DFT results

## BiSc4Se3 (space group #47)
WC results
electronic DOS in a window of about ±0.2 eV centered on the Fermi energy: 0.591 states/eV per atom

## PoSZr (space group #62)
rVV10 results
shear modulus (VRH average): 14.41 GPa
polycrystalline Young's modulus (Hill): 37.15 GPa
Poisson's ratio (Hill): 0.288

## Bi2Mg2O8Sr (space group #148)
MACE-MPA-0 (machine-learned potential) results
elastic tensor component C44: 12.15 GPa
Poisson's ratio (Hill): 0.370
aggregate compressional wave velocity V_P: 3.432 km s⁻¹
shear sound speed (polycrystalline): 1.561 km s⁻¹
Debye temperature from elastic wave velocities: 213.4 K

## LiTaIrAl (space group F-43m)
DFT (PBEsol) results
low-frequency dielectric constant: 33.3

## CaVMnP2 (space group I-4m2)
rVV10 results
remark: doubtful: it relaxed to a cell whose proportions differ from the given one's by over 8%
magnetic moment: 0.29 μB/atom

## AsNbSn (space group #129), with the lattice vectors of NbGeAs
vdW-DF3-opt1 results
electronic DOS in a window of about ±0.2 eV centered on the Fermi energy: 0.294 states/eV per atom

## RbKCuAs (space group P21/m)
r2SCAN meta-GGA results
volume per atom: 29.4 Å³/atom

## ordered NbS1.5Te0.5, two-dimensional structure, uniaxial strain of -1.6% parallel to the shortest primitive vector
r2SCAN meta-GGA results
unit cell dimension a: 3.383 Å
lattice constant b: 5.979 Å
mean distance to the closest neighbouring atom: 2.522 Å
thickness t measured between outermost atomic centres: 3.532 Å
shortest S–X distance (X in the first shell): 2.450 Å
longest S–neighbour distance in the first coordination sphere: 2.502 Å

## Mg4SSe2Te (space group Aem2)
N12 results
E_form: -0.97 eV/atom

## Ge2IrNi (space group #11)
HSE06 hybrid DFT results
E_form: -0.27 eV/atom

## HfRuGe (space group Pnma)
DFT (PBEsol) results
E_form: -0.73 eV/atom

## Al2CN2W5 (space group #166)
r2SCAN meta-GGA results
density ρ: 13.66 g/cm³
mean distance to the closest neighbouring atom: 2.285 Å
unit cell dimension a: 2.844 Å
lattice constant c: 52.75 Å
average distance from the W site to the atoms in its nearest-neighbour shell: 2.181 Å